Computed values

r2SCAN gives GeIn2MgO6 [No. 146] a static dielectric constant of 11.9. rVV10 gives Ga2Se2Te [R3m] a softest optical mode frequency at q = 0 (negative if unstable) of -70.79 cm⁻¹. PBEsol gives Al2C2MoW3 [No. 156] an electron-phonon resistivity at 300 K of 27.3 μΩ cm. PET-OMat-S (machine-learned potential) predicts that La2Pt2SbP [P3m1] has a heat of formation of -1.24 eV atom⁻¹. MACE-MPA-0 (machine-learned potential) gives AlSeTi [No. 129] a softest optical mode frequency at q = 0 (negative if unstable) of 121.8 cm⁻¹. PBEsol predicts that LaNS2Sc2 [No. 164] (remark: without LO-TO splitting) has a top zone-centre optical mode of 418 cm⁻¹. PBEsol predicts that HfMoN3V [No. 44] (remark: without LO-TO splitting) has a top zone-centre optical mode of 642 cm⁻¹. r2SCAN predicts that As2B3InSb2 [No. 5] (remark: doubtful: the gap is so narrow that the bands may be inverted) has an effective mass of electrons of 0.16 m₀. HSE06 predicts that Y2O2Te (yttrium oxytelluride) [No. 139] (at p = 10 GPa) has a calculated bandgap of 1.79 eV. HSE06 gives Al3AsBi3In [No. 38] (same cell size and shape as InAl3AsSb3) a calculated bandgap of 0.41 eV. SevenNet-0 (machine-learned potential) gives AgBr4Li3 [No. 121] a softest optical mode frequency at q = 0 (negative if unstable) of 42.73 cm⁻¹. PBEsol gives CoMo3 [No. 223] a magnetic moment per atom of 0.33 Bohr magnetons per atom.